DFT results

Task: estimate the DFT (r2SCAN) result for La2Ni2Al (Cmmm, no. 65).
Answer: V_zz at the La nucleus -6.31 ×10²¹ V/m², La-site field-gradient asymmetry parameter 0.58, magnitude of C_Q(La) 31.5 MHz, frequency of the uppermost La NQR line 6.51 MHz, V_zz at the Ni nucleus 6.01 ×10²¹ V/m² and Ni-site field-gradient asymmetry parameter 0.73

Q: What does DFT (r2SCAN) give for Ta2V3Si (R-3m, no. 166)?
A: The V_zz at the Ta nucleus is -8.22 ×10²¹ V/m², the Ta-site field-gradient asymmetry parameter is 0.00, the magnitude of C_Q(Ta) is 630 MHz, the frequency of the uppermost Ta NQR line is 135 MHz, the V_zz at the V nucleus is 1.59 ×10²¹ V/m² and the V-site field-gradient asymmetry parameter is 0.06.

Q: What does DFT (r2SCAN) give for Ba4SrAg (C2/c)?
A: The V_zz at the Sr nucleus is -1.88 ×10²¹ V/m², the Sr-site field-gradient asymmetry parameter is 0.40, the magnitude of C_Q(Sr) is 13.9 MHz, the frequency of the uppermost Sr NQR line is 2.28 MHz, the V_zz at the Ag nucleus is -5.66 ×10²¹ V/m² and the Ag-site field-gradient asymmetry parameter is 0.81.

Q: What does r2SCAN+U give for Ba2CrTiO6 (I4/mmm, no. 139)?
A: The V_zz at the Ba nucleus is 3.00 ×10²¹ V/m², the Ba-site field-gradient asymmetry parameter is 0.00, the magnitude of C_Q(Ba) is 17.1 MHz, the frequency of the uppermost Ba NQR line is 8.56 MHz, the V_zz at the Cr nucleus is -6.64 ×10²¹ V/m² and the Cr-site field-gradient asymmetry parameter is 0.00.

Q: What does r2SCAN+U give for BaMoO3 (C2221)?
A: The V_zz at the Mo nucleus is -8.84 ×10²¹ V/m², the Mo-site field-gradient asymmetry parameter is 0.63, the magnitude of C_Q(Mo) is 4.70 MHz and the frequency of the uppermost Mo NQR line is 1.32 MHz.

Task: estimate the DFT (r2SCAN) result for Sc2PtAs (Amm2).
Answer: V_zz at the As nucleus -7.03 ×10²¹ V/m², As-site field-gradient asymmetry parameter 0.24, magnitude of C_Q(As) 52.9 MHz and frequency of the uppermost As NQR line 26.7 MHz

Q: What does r2SCAN+rVV10 give for NaOH·4H2O (C2, no. 5)?
A: The V_zz at the Na nucleus is -0.88 ×10²¹ V/m², the Na-site field-gradient asymmetry parameter is 0.47, the magnitude of C_Q(Na) is 2.21 MHz and the frequency of the uppermost Na NQR line is 1.15 MHz.

Task: estimate the DFT (r2SCAN) result for dicalcium plumbide (Pnma, no. 62).
Answer: V_zz at the Pb nucleus 4.58 ×10²¹ V/m² and Pb-site field-gradient asymmetry parameter 0.70

Task: estimate the DFT (r2SCAN) result for Sc3NiGa3Sn2 (P-62m, no. 189).
Answer: V_zz at the Sn nucleus -13.9 ×10²¹ V/m² and Sn-site field-gradient asymmetry parameter 0.00

Q: What does DFT (r2SCAN) give for Sc4Zn3Ge (R-3m)?
A: The V_zz at the Ge nucleus is -0.77 ×10²¹ V/m², the Ge-site field-gradient asymmetry parameter is 0.00, the magnitude of C_Q(Ge) is 3.66 MHz and the frequency of the uppermost Ge NQR line is 0.610 MHz.

Task: estimate the DFT (r2SCAN) result for lutetium monosilicide (Cmcm, no. 63).
Answer: V_zz at the Lu nucleus -3.69 ×10²¹ V/m², Lu-site field-gradient asymmetry parameter 0.46, magnitude of C_Q(Lu) 312 MHz, frequency of the uppermost Lu NQR line 65.3 MHz, V_zz at the Si nucleus -2.57 ×10²¹ V/m² and Si-site field-gradient asymmetry parameter 0.54

Task: estimate the DFT (r2SCAN) result for La4As2O3S6 (Iba2, no. 45).
Answer: V_zz at the As nucleus -18.5 ×10²¹ V/m², As-site field-gradient asymmetry parameter 0.36, magnitude of C_Q(As) 139 MHz and frequency of the uppermost As NQR line 71.1 MHz